Calculated properties

rev-vdW-DF2 gives the elementary step MoO2Br2* → MoOBr2* + O* on NH-covered Mo(110) with 10.7 preadsorbed NH per nm² (slab area 1.12 × 10⁻¹⁴ cm² per cell) (remark: the barrier may be far too high, as the path may not begin at the reactant's lowest pose; the layer rearranges into a higher form than its reference, and a lower one may exist) a length of the breaking Mo-O bond in the transition state of 2.87 Å, a TS imaginary mode frequency with a frozen slab (absolute value) of 79 cm-1, a net Bader charge of the adsorbate at the transition state of -2.09 e and a ZPVE correction to the forward barrier height of -0.02 eV.
TASK on r2SCAN geometries gives Ge-doped Zn2SnO4 (P4122), 6.25% Ge_Zn, 1.5×10²¹ cm⁻³ (neutral impurity under periodic boundary conditions, site surrounded by 4 O, site-symmetry group 2, cell held at the undoped r2SCAN lattice, without spin-orbit coupling) (remark: not checked against measurements; another form is close in energy, and other methods may prefer it) a VBM shift upon doping, with host-core alignment of -0.021 eV, a remaining spectral weight at the top of the valence band of 97 % and a projection of the VBM state onto Ge of 0.1 %.
PBEsol on r2SCAN+rVV10 geometries predicts that the (11-20)-oriented 180° domain wall in Al0.667Mg0.167Zr0.167N with the wurtzite structure (inversion domain boundary of armchair type, one random atomic arrangement on 240 sites, no configurational averaging) (remark: not checked against measurements) has an EDW of 226 mJ/m² and an average domain wall migration barrier per unit area for a one-step advance of a flat wall of 138 mJ/m².
HSE06 predicts that the complex formed by Sb at a substitutional site and the F interstitial in diamond-cubic Ge (Fd-3m) (most stable configuration of each charge state) has a V_rel (q = 0) of 16.5 Å3, a rate of change of formation energy with (001) in-plane biaxial tensile strain at charge 0 of -97 meV/% and a ∂E_form/∂ε for [110] uniaxial loading with free lateral relaxation, tensile strain positive, charge 0 of -47 meV/%.
r2SCAN+rVV10 gives a surface Ti atom (bonded to 5 O, and to O of the adsorbate; 2.7 Å below the adsorbate-free surface's top heavy atom; one of 2 alike) beside intact adsorbed RuO4 on chlorinated rutile TiO2(110), with 2.6 terminal Cl and 2.6 bridging Cl per nm² (coverage 0.87 per nm²) a shortest Ti–O bond length of 1.79 Å, a d_max(Ti–O) of 1.97 Å and a Ti–O bond length to the adsorbate of 2.34 Å.
LAK on r2SCAN geometries gives an O atom (bonded to 1 In, 1 Ga and 2 Zn; 3.60 Å from the defect) at an O vacancy holding one H (charge -1; as H on metal; the missing O was bonded to 2 In and 1 Ga; nearest metals Ga at 1.6 Å, In at 1.6 Å, In at 2.8 Å, Ga at 3.2 Å and Zn at 3.5 Å) in amorphous In-Ga-Zn oxide (In:Ga:Zn = 2:1:2) (remark: such values missed their lab check; a learned potential made the glass; it may ionize in a larger cell; metals trap two of the electrons, and in HSE06 such forms are almost never as stable as charge +1; the sign means little, as η is near 1) a nuclear quadrupole coupling constant C_Q of ¹⁷O of -1.72 MHz.
harmonic transition-state theory on rev-vdW-DF2 gives the reaction Hf(N(CH3)2)3(NH2)(Cp)* → Hf(N(CH3)2)3(Cp)* + NH2* on Hf/N-terminated HfN(100) (remark: this method missed its lab check on barriers; only an estimate, as no saddle converged) a log10 of the forward rate coefficient in s⁻¹ at 200 °C of 3.4, a log10 of the forward rate coefficient in s⁻¹ at 300 °C of 5.0, a log10 of the forward rate coefficient in s⁻¹ at 400 °C of 6.2 and a log10 of the site-normalized backward rate constant in s⁻¹ at unit coverages, 300 °C of 10.3.
harmonic transition-state theory on r2SCAN+rVV10//rev-vdW-DF2 gives the reaction Ru(C2H5)Cp(CO)2* + O* → Ru(C2H4)Cp(CO)2* + OH* on Ru(10-15) (remark: the same calculation in rev-vdW-DF2 missed its lab check on barriers; an adsorbate's ring lies on the surface, and has nearly left its metal) a log10 of the site-normalized backward rate constant in s⁻¹ at unit coverages, 300 °C of -18.8.
DD-PBE0 on HSE06 geometries predicts that Al-site Ir in wurtzite AlN (charge -2, spin 1, about C3v symmetry, nucleus: Al with 4 N at 1.84 to 1.92 Å, 2.76 Å from the atom with the most spin, mean of 3 alike) has an aluminum-27 nuclear quadrupole coupling eQV_zz/h of -4.70 MHz and a local spin population from Voronoi analysis of 0.017 electrons.
a mean-field microkinetic model on rev-vdW-DF2 (worse than guessing on published processes) gives thermal ALD of Ir on Ir(211) from Ir(C2H4)2(acac), then B2H6 (doses: 10 Pa for 2 s then 100 Pa for 10 s, with 5 s purges, acac: acetylacetonate) (remark: this model missed its lab check; every site acts as a step edge in the model; the model has no sink for the precursor's carbon, so any that stays limits growth; saturation is unsure, as dense layers rebuild the surface; no growth of Ir, with solid B13C2 favoured; that may be false, as this functional puts deposition too far uphill) a net GPC (Ir, 100 °C) of 0.00 atoms/nm².
r2SCAN gives an O atom (bonded to 5 Zn; to 4 Zn without the defect; 2.53 Å from the defect) at an O vacancy with one H 2.2 Å away (charge -1; as H on metal; the missing O was bonded to 1 In and 3 Zn; the metals nearest to the vacant site are Zn at 1.6 Å, In at 1.9 Å, Zn at 2.1 Å, Zn at 2.2 Å and Zn at 3.2 Å) in amorphous In-Zn-O with In:Zn = 1:3 (remark: such values missed their lab check; a learned potential made the glass; the structure isn't a minimum in HSE06; it may ionize in a larger cell; metals trap two of the electrons, and in HSE06 such forms are almost never as stable as charge +1) a nuclear quadrupole coupling constant C_Q of ¹⁷O of 1.56 MHz and a η (EFG) of 0.61.
HSE06-D3//r2SCAN+rVV10 predicts that CF2 adsorbed on α-cristobalite SiO2(101) with 4.9 NH2 per nm² (coverage 0.61 per nm², reacted: CH2NF2 (with NH2 from the surface, on Si)) (remark: not checked against measurements; the surface is metastable, as it has a lower form; other products may be lower) has an adsorption energy of the reacted state relative to the gas-phase molecule (negative if exothermic) of -2.10 eV.
r2SCAN predicts that F trapped at a vacancy of Al in Ni2Al3 (P-3m1) (the lowest of the inequivalent Al sites, F next to 2 Al, one Ni atom moved from its own site to a site of Al) has a F vibrational energy ħω (lowest of three modes, frozen host lattice) of 13 meV, an energy quantum of the second-highest of the three localised fluorine vibrations with the host held fixed of 35 meV and a highest of the three localised-mode energies of fluorine (frozen host) of 57 meV.
r2SCAN gives the C PKA in hexagonal SiC (P63mc) (4H structure, 0 K, supercell of 192 atoms, struck atom 4-fold coordinated by Si on one of the symmetry-distinct sites, initial kinetic energy 97.2 eV, directed ≈3° from [000-1] and 3° from the line to a bonded atom, aimed 0.1 Å wide of the Si atom 1.9 Å down the path, one simulation) (remark: not checked against measurements; run without spin, though a magnetic state lies lower) a stored energy of the relaxed damage of 17.92 eV.
r2SCAN+rVV10 predicts that one Ar atom in amorphous SiOₓ with x = 1.5 (modelled as Si44O66) (remark: not checked against measurements; the glass is a bond-switching model; in some cells the top is approximate, as no saddle converged) has a median of ETS − E_gas for permeation over 5 cells (TS: highest point of the easiest path through the glass, gas: free-gas reference state) of 1.26 eV, a permeation barrier including zero-point energy, from the gas phase to the top of the easiest path through the glass (median over 5 cells) of 1.29 eV, a migration barrier from the lowest-energy site to the highest saddle point on the most favorable path through the glass, median across 5 simulation cells of 1.52 eV and a ZPE-corrected diffusion barrier (highest point on the lowest-barrier path through the glass, relative to the most stable site, median of 5 cells) of 1.53 eV.
PBEsol on rescaled RPBE geometries predicts that P at a vacancy trap site in cubic Ni (Fm-3m) (FM state, P 12-fold coordinated to Ni, vacancy formation energy included, P chemical potential from P2(g)) (remark: not checked against measurements) has a solution energy without ZPE correction of -2.51 eV and an energy of solution E_sol corrected for zero-point vibrations using RPBE frequencies of -2.50 eV.